compound  symmetry  theory  remark  highest Γ-point phonon frequency [1/cm]
RhCo  P-6m2  PBEsol  without LO-TO splitting  280